Calculated properties

When TaOsIrZn (P4_2/mmc) is calculated with r²SCAN, the volume is 15 Å³/atom.
We ran r²SCAN on Ba4Sr4CaCd3Mo4O24 (P-1) and found that its density is 6.01 g/cm³, its energy above competing phases is 13 meV/atom and its cohesive energy is 5.38 eV/atom.
We ran r²SCAN on the (0001) surface of Cs2B3ON3 (P321) and found that its surface energy is 0.0 J/m2.
We ran r²SCAN on the (10-14) surface of ZrSeS (P-3m1) and found that its surface energy is 0.4 J/m2.
We ran r²SCAN on LaZr2N3 (Immm) and found that its formation energy is -1.7 eV/atom.
When Ca2AuN (R-3m) is calculated with r2SCANh, the computed band gap is 1.5 eV.
We ran r²SCAN on BiRh2Te3 (Pc) and found that its shear modulus is 46 GPa and its Young's modulus is 119 GPa.
We ran r²SCAN on Ca6Y2O9 (P-3m1) and found that its volume is 14 Å³/atom.
We ran r²SCAN on Li2SrGeO4 (P3_121) and found that its shear modulus is 54 GPa and its Young's modulus is 136 GPa.
When MgCd2ZnSe4 (I-4) is calculated with HSE, the computed least direct gap is 2.18 eV and the computed band gap with spin-orbit coupling is 2.05 eV.
When Rb5Ba4Ta4O16 (Cmmm) is calculated with r2SCAN+rVV10, the magnetic moment is 0.0 μB/atom.
We ran r2SCAN+rVV10 on Ca2BiBr (I4_1/amd) and found that its shear modulus is 19 GPa and its Young's modulus is 48 GPa.